crystal; space group; system; method; remark; result
AlCu₂Pt; #216; -; WC; doubtful: it includes the strain energy of another functional's geometry; ΔHf -0.44 eV atom⁻¹
BaInP; P4/nmm; -; GAM; -; calculated Eg 0.00 eV
Bi₃AsSe₃(010) surface; #11; 8.4 Å thick film; HSE12s; -; CBM depth below vacuum 4.42 eV
CrW₄NbN₆; #187; -; PBEsol+DMFT; not the ground state; "long-time d-shell moment in the paramagnet (maximum over sites) 4.283 μB; largest equal-time local magnetic moment of any d shell 4.375 μB"
Ga₅CoRh₄; #123; -; DFT (PBEsol); -; net spin moment 0.04 μB/atom
MnCu₂AgSe₄; #121; -; PBEsol+DMFT; -; "long-time d-shell moment in the paramagnet (maximum over sites) 3.492 μB; largest equal-time local magnetic moment of any d shell 3.721 μB"
ordered Ba₀.₅Sr₂.₅Au₂Zn₂As₄; #12; -; PET-MAD-S 1.6+D3(BJ) (machine-learned potential); -; "polycrystalline transverse sound velocity 2.134 km/s; θD from the mean sound velocity 245.6 K"
Ti₄SiBi₂; #140; -; hybrid DFT (HSE06); -; DOS within ~0.4 eV of EF 0.710 states/eV per atom
Mn₃Sb₂(101̄1) surface; #166; 9.0 Å thick film; DFT (r2SCAN); -; "DOS within ~0.2 eV of EF 0.442 states/eV per atom; spin polarization near the Fermi level -14.12 %; largest single-site spin moment (m_max) 4.188 μB"
GdSi; Pnma; (010) surface, 5.8 Å film; hybrid DFT (HSE06); -; electron work function 3.42 eV
K₆O₂Se(112̄0) surface; #162; 10.3 Å thick film; r2SCAN+D3(BJ)-ATM; -; IP 1.92 eV
TiIrAu; -; (100) film, about 13 Å thick (on the ordered crystal's own axes), with Ag for the outermost Au; DFT (r2SCAN); -; DOS within ~0.2 eV of EF 0.621 states/eV per atom
Cr₆ScGe₆(101̄1) surface; #191; 7.6 Å thick film; DFT (LDA); doubtful: the cells may be in different spin or electronic states, so their differences needn't come from the stated change; electron work function 4.79 eV
Ga₅FeRu₄(110) surface; #123; 8.4 Å thick film; HSEsol; doubtful: it includes the strain energy of another functional's geometry; surface energy 1.88 J m-2
langasite-type Ba₃Ga₃Si₂NbO₁₄; -; substitutional K impurity at the Ba site, site fraction 1/6; hybrid DFT (HSE06); -; "calculated largest energy gap near the Fermi level 3.516 eV; calculated occupied-unoccupied gap 1.718 eV; total magnetization of the cell 1 μB; largest single-site spin moment (m_max) 0.462 μB"
SnGeSi₄; #156; neutral Ge vacancy (next to 1 Ge and 3 Si), 36 atoms per supercell, pure elements as reference; DFT (r2SCAN); -; defect formation energy 0.87 eV
Cu₂Ba₃Cs₂Sb₂S₁₀; #2; substitutional Ge impurity at the Sb site, site fraction 1/4; MACE-MPA-0 (machine-learned potential); -; substitutional energy 0.23 eV
Zn₂SrF₆(112̄0) surface; #162; 5.3 Å thick film; DFT (PBEsol); -; IP 7.98 eV
AlZnFe₂; #139; -; DFT (r2SCAN); -; "lattice constant a 3.633 Å; c 7.713 Å"
IrRuO₄(110) surface; #109; 4.5 Å thick film; r2SCAN+rVV10; -; surface energy 2.33 J m-2
Ta2Co; I4/mcm; Ir substituting for Co, 1 in 8; DFT (LDA); -; DOS within ~0.4 eV of EF 0.929 states/eV per atom
HfNiAuAl; P-3m1; (10-10) surface, 3.7 Å film; hybrid DFT (HSE06); doubtful: it includes the strain energy of another functional's geometry; surface energy 2.20 J m-2
CuAu₃(100) surface; #139; 7.9 Å thick film; DFT (r2SCAN); -; "mean nearest-neighbour distance 2.749 Å; film thickness (nucleus to nucleus) 6.007 Å; shortest interatomic distance d_min 2.679 Å"
ordered In₀.₇₅Al₀.₂₅As; #8; substitutional Ti impurity at the Al site (site 2 of 2), site fraction 1/6; DFT (LDA); doubtful: it includes the strain energy of another functional's geometry; substitutional energy 0.84 eV
RuFeSrO₆; #149; -; MGGAC; doubtful; hole effective mass (harmonic mean over directions) 5.622 m0
ordered Cs₀.₅K₀.₅TlSe₂; #97; -; DFT (r2SCAN); -; mean atomic volume 32.5 Å³ per atom
ordered In₀.₈₇₅Ga₀.₁₂₅Te₀.₃₇₅Se₀.₆₂₅; #156; substitutional As impurity at the Se site (site 2 of 5), site fraction 1/15; r2SCAN+D3(BJ); doubtful: the moment doesn't fit the electron count, so bands are partly filled on this k-mesh; "total magnetization of the cell 0.556 μB; largest single-site spin moment (m_max) 0.116 μB"
V₃Ta₃Si₂; #155; -; hybrid DFT (HSE06); -; mean atomic volume 14.8 Å³ per atom
Sn₃Y₄La₂O₂; #139; -; hybrid DFT (HSE06); doubtful: the average over energy may be far from the value at the Fermi level itself, and can even change the other way; DOS within ~0.4 eV of EF 0.461 states/eV per atom
perovskite GaLuO₃(001) surface; -; 10.3 Å thick film; DFT (PBEsol); -; CBM depth below vacuum 3.64 eV
Sr2Pd3Ge; R-3m; neutral Pd vacancy, 24-atom cell; DFT (r2SCAN); -; "average outward displacement of the defect's nearest neighbors 0.002 Å; largest displacement of a host atom 0.128 Å"
Ni₅Sc₄Ca(101) surface; #123; 12.4 Å thick film; DFT (r2SCAN); -; electron work function 3.50 eV